First-principles data

RhCu2Sn4 (space group R-3m)
functional: r²SCAN
mean Rh Bader volume: 19.9 Å3
mean Cu Bader volume: 15.0 Å3
mean Sn Bader volume: 22.6 Å3

monoclinic TiThBa₂S₆ (space group C2/m)
functional: r2SCAN+rVV10
mean Ba Bader volume: 27.4 Å3
mean Th Bader volume: 20.0 Å3
mean Ti Bader volume: 8.8 Å3
mean S Bader volume: 29.2 Å3

Cd2Al2Se5 (space group P21)
functional: r2SCAN+rVV10
mean Cd Bader volume: 21.2 Å3
mean Al Bader volume: 6.3 Å3
mean Se Bader volume: 35.4 Å3

monoclinic SnCoBr₆ (space group C2/c)
functional: r2SCAN+U+rVV10
mean Co Bader volume: 11.5 Å3
mean Sn Bader volume: 14.6 Å3
mean Br Bader volume: 34.0 Å3

monoclinic WCo₂Sr₃O₉ (space group C2/m)
functional: r2SCAN+U
mean Sr Bader volume: 15.5 Å3
mean Co Bader volume: 7.5 Å3
mean W Bader volume: 8.3 Å3
mean O Bader volume: 12.4 Å3

monoclinic ordered AuTe₀.₅S₀.₅ (space group Cm)
functional: r2SCAN+rVV10
mean Au Bader volume: 24.0 Å3
mean Te Bader volume: 27.0 Å3
mean S Bader volume: 21.5 Å3

tetragonal Ru₂ZrY (space group P4/mmm)
functional: r²SCAN
mean Y Bader volume: 14.2 Å3
mean Zr Bader volume: 13.2 Å3
mean Ru Bader volume: 23.1 Å3

tetragonal InPtRhMn (space group I-4m2)
functional: r²SCAN
mean Mn Bader volume: 10.8 Å3
mean Rh Bader volume: 17.5 Å3
mean Pt Bader volume: 20.2 Å3
mean In Bader volume: 14.2 Å3

orthorhombic NiTlBr₃ (space group Pnma)
functional: r2SCAN+U+rVV10
mean Tl Bader volume: 28.8 Å3
mean Ni Bader volume: 11.3 Å3
mean Br Bader volume: 30.5 Å3

tetragonal Al₂Zn (space group I4/mmm)
functional: r²SCAN
mean Zn Bader volume: 17.0 Å3
mean Al Bader volume: 14.7 Å3

Ca3(PO4)2 (space group Amm2)
functional: r²SCAN
mean Ca Bader volume: 12.1 Å3
mean P Bader volume: 2.8 Å3
mean O Bader volume: 16.5 Å3

orthorhombic BiZr₆Mg (space group Amm2)
functional: r²SCAN
mean Mg Bader volume: 7.3 Å3
mean Zr Bader volume: 24.0 Å3
mean Bi Bader volume: 33.9 Å3